Crystal, Case, Theory, Remark, Result
(0001) surface of β-Si₃N₄ bearing 6.0 NH₂ and 6.0 NH per square nanometer, "band of the Si-N stretch of NH2 bonded to Si (mixed with the motion of the slab's own bonds; rock of NH2 bonded to Si; 5 modes per cell) at the reacting site after the step N-H* + HfI4 → N-HfI3* + HI, 1.5 nm² cell", r²SCAN+rVV10, not checked against measurements; the product may have lower forms, IR band intensity per simulation cell (electric field along the surface normal) 150 km/mol
amorphous SiO2 with 4.1 OH per nm², "band of the bend of OH bonded to Si (the highest in wavenumber of 3 such; one mode per cell) at the reacting site before the step O-H* + SiMe3(NEt2) → O-SiMe2(NEt2)* + CH4, 1.5 nm² cell", DFT-PBEsol, "not checked against measurements; one small patch, and a learned potential made the glass; rough, from few k-points", per-cell infrared absorption intensity summed over x and y in the surface plane 200 km/mol
amorphous InGaZnO4 with 6.9 OH per nm², "band of the rock of CH3 bonded to Si (the higher in wavenumber of 2 such; 2 modes per cell) at the reacting site after the step O-H* + O-SiMe2(NMe2)* → (O)2SiMe2* + HNMe2 (earlier: SiMe2(NMe2)2 binds at O-H and loses NMe2 as HNMe2), 1.2 nm² cell", DFT-PBEsol, "not checked against measurements; one small patch, and a learned potential made the glass; the product may have lower forms", IR band intensity per simulation cell (electric field along the surface normal) 3.5 km/mol
"silicon (001) (clean, 2x1 reconstruction)", "band of the scissor of GeH2 bonded to Ge (mixed with the scissor of GeH2 bonded to two Ge; one mode per cell) at the reacting site after the step Ge2H6(g) → Ge2H5* + H* (at the two atoms of one dimer (bare Si and bare Ge)), 2.4 nm² cell", rev-vdW-DF2, not checked against measurements; the product may have lower forms, IR band intensity per simulation cell (electric field along the surface normal) 0.0 km/mol